First-principles data

Ag3 Rb1 Te2 (No. 2), Co_{Ag} (next to 7 Ag and 3 Te), 1 in every 18 substituted by LDA → calculated gap between filled and empty levels 0.000 eV
Mg3Zn8Ga (Cm), neutral B interstitial, 36-atom cell by HSE12 → density of states within about 0.4 eV of the Fermi level 0.223 states/eV per atom
Cu1 Pd2 Sn4 (No. 166), (10-11) surface plane, 11.0 Å thick layer by HSE06 → work function 4.40 eV
I10 Ru1 Y6 (No. 2), neutral Y_{i}, supercell size: 34 atoms by r²SCAN → largest shift of a host atom 3.800 Å
Ge2 Ir1 Mg4 Pd1 (No. 187) by vdW-DF3-opt2 → density of states within about 0.4 eV of the Fermi level 0.208 states/eV per atom
As1 In4 P2 Sb1 (No. 25), O_{P} (site 3 of 3), 1 in every 8 substituted by vdW-DF2 (remark: doubtful) → net spin moment of the cell 0.001 μB, largest spin moment on one atom 0.000 μB
Ba2ZnBi2 (Cmc21), (100) surface, 4.9 Å film by HSE06 → ionization energy 2.98 eV
Co1 Ni2 Pd1 (No. 156), (11-20) surface plane, 7.7 Å thick layer by HSE06 → calculated band gap 0.00 eV
As4 La2 Mg1 Pd3 (No. 21), Cu_{Pd} (4-fold site), 1 in every 9 substituted by r2SCAN+rVV10+SOC → density of states within about 0.4 eV of the Fermi level 0.280 states/eV per atom
Ag5 Al1 (No. 65), neutral V_{Ag} (site 2 of 3), supercell size: 36 atoms by HISS → density of states within about 0.4 eV of the Fermi level 0.248 states/eV per atom
Ir1 Ru2 Si3 (No. 123), (101) surface plane, 5.6 Å thick layer by HSEsol → calculated band gap 0.00 eV
As1 Cd1 Cs1, (100)-oriented film, thickness: approx. 9 Å, indexing: ordered cell by SCAN+rVV10 → electron affinity 2.29 eV
CaPdBN (P4/nmm), (100) surface, 9.3 Å film by HISS → ionization energy 3.14 eV
Ca3YZr2N6 (C2/m), (010) surface, 15.1 Å film by LDA → density of states within about 0.2 eV of the Fermi level 0.473 states/eV per atom
Hf1 N1 Sn1 Zr1 (No. 187) by rev-vdW-DF2 → density of states within about 0.4 eV of the Fermi level 0.441 states/eV per atom
rhombohedral bismuth triselenide, Re_{Bi}, 1 in every 14 substituted by LDA (remark: doubtful: the moment doesn't fit the electron count, so bands are partly filled on this k-mesh) → net spin moment of the cell 2.18 μB, largest spin moment on one atom 1.485 μB